Calculated properties

crystal, symmetry, functional, result
SrYNiTe3, C2/m, r2SCAN+rVV10, volume 29 Å³/atom
FeInNpO6, P42nm, r2SCAN+U, electron mass (in the ab plane) 2.4 m_e; electron mass (along c) 3.9 m_e
KLaMo2O8, P-3m1, r2SCAN, volume 20 Å³/atom
Sm3Cu4Ge4, Immm, r2SCAN, mean Bader basin volume (Sm) 18.2 Å³; mean Bader basin volume (Cu) 14.8 Å³; mean Bader basin volume (Ge) 21.6 Å³
BaPo(BO3)2, R-3, r2SCAN, "electrons per atom (filled shells, Ba 5p) 5.9; band centre from the valence band top (filled shells, Ba 5p) -10.80 eV; electrons per atom (filled shells, B 2p) 1.0; band centre from the valence band top (filled shells, B 2p) -4.57 eV; electrons per atom (filled shells, Po 6p) 1.6; band centre from the valence band top (filled shells, Po 6p) -5.47 eV"
Cu2Ti3Sb(PO4)6, R3, r2SCAN+U, "electrons per atom (filled shells, Sb 5p) 1.1; band centre from the valence band top (filled shells, Sb 5p) -9.90 eV; electrons per atom (filled shells, P 3p) 1.0; band centre from the valence band top (filled shells, P 3p) -7.96 eV; electrons per atom (filled shells, O 2p) 5.0; band centre from the valence band top (filled shells, O 2p) -5.74 eV"
Ba4SrHf5O15, R-3m, r2SCAN, field gradient Vzz (Sr) -0.80 ×10²¹ V/m²; field gradient's asymmetry (Sr) 0.00; quadrupole coupling size (Sr) 5.92 MHz; highest NQR line (Sr) 0.986 MHz
SrCoF4, Ama2, r2SCAN+U, electron density of states mass 37 m_e; effective density of conduction states at 300 K 5.6e+21 per cm³; distance to the next conduction band of its spin 0.00 eV; hole mass 32 m_e; hole density of states mass 27 m_e; effective density of valence states at 300 K 3.5e+21 per cm³